Calculated properties

Q: What does r2SCAN meta-GGA give for Sr3Pd6PtB2 (R-3m)?
A: The interband ε2 (3 eV) is 8.7 and the interband ε2 (5 eV) is 5.8.

Q: What does r2SCAN meta-GGA give for RbMgPO4 (Pna2_1)?
A: The electrons per atom (filled shells, Rb 4p) is 6.0, the band centre from the valence band top (filled shells, Rb 4p) is -8.74 eV, the electrons per atom (filled shells, P 3p) is 1.0, the band centre from the valence band top (filled shells, P 3p) is -4.62 eV, the electrons per atom (filled shells, O 2p) is 5.2 and the band centre from the valence band top (filled shells, O 2p) is -2.32 eV.

Q: What does r2SCAN meta-GGA give for LaCuGe (P-6m2)?
A: The permittivity at 633 nm (ε1) is 4.4 and the permittivity at 633 nm (ε2) is 13.

Task: estimate the HSE06 hybrid DFT result for Li2MnGe3O8 (R-3m).
Answer: sizes of the largest moments within atomic spheres (Mn) 4.23 μB

Task: estimate the r2SCAN meta-GGA result for Sr4GaSn3 (Pmm2).
Answer: states at Fermi level with spin-orbit coupling 0.27 per eV per atom

Q: What does r²SCAN+rVV10 give for PdTe2Se4 (Cmmm)?
A: The absorption of a small sphere in water (400 to 700 nm) is 15 μm²/μm³ and the absorption of a small sphere in water (700 to 1350 nm) is 2.4 μm²/μm³.

Q: What does r2SCAN meta-GGA give for Ba6Rh2Pd (P-31m)?
A: The field gradient Vzz (Pd) is 0.56 ×10²¹ V/m², the field gradient's asymmetry (Pd) is 0.00, the quadrupole coupling size (Pd) is 8.98 MHz and the highest NQR line (Pd) is 2.69 MHz.

Q: What does r²SCAN+rVV10 give for C10H16ClNO4 (P2_1/m)?
A: The density is 1.48 g/cm³.